ScSbTe3 (space group P3m1) by r2SCAN+SOC (remark: doubtful: it includes the strain energy of another functional's geometry) => ΔH_f -0.60 eV/atom
HfZr2Cr (space group Pmmm) by MACE-MPA-0 (machine-learned potential) => ΔH_f 0.26 eV/atom
In2AsSb (space group P-4m2) by PBE => ΔH_f -0.16 eV/atom
DyTbVB2 (space group Pnma) by PBE => ΔH_f 0.10 eV/atom
CuSbOSe (space group R3m) by PBEsol => ΔH_f -0.48 eV/atom
Ba2ZrTiO6 (space group Fm-3m) by WC (remark: doubtful: it includes the strain energy of another functional's geometry) => ΔH_f -3.52 eV/atom
HfTi2CN2 (space group P-3m1) by PBEsol => ΔH_f -1.64 eV/atom
Pb3HfZr2O9 (space group Cmmm) by r²SCAN (remark: doubtful: it includes the strain energy of another functional's geometry) => ΔH_f -2.77 eV/atom
SrPbS3 (space group R3m) by PET-MAD-S 1.6 (machine-learned potential) => ΔH_f -0.92 eV/atom
CoAg (space group Pm-3m) by PET-OMat-S (machine-learned potential) => ΔH_f 0.53 eV/atom
BiNbI8 (space group C2/m) by PET-OMat-S+D3(BJ) (machine-learned potential) => ΔH_f -0.70 eV/atom
ZrCo6Ge4Si2 (space group P-6m2) by PBEsol => ΔH_f -0.51 eV/atom
Cu2Al2Se3Te (space group C2) by PBE => ΔH_f -0.55 eV/atom
Fe3SnC (space group Pm-3m) by PBEsol => ΔH_f -0.04 eV/atom
In5P2As3 (space group R3m) by PBEsol => ΔH_f -0.19 eV/atom
BiVSe4 (space group P-6m2) by AM05 (remark: doubtful: it includes the strain energy of another functional's geometry) => ΔH_f -0.26 eV/atom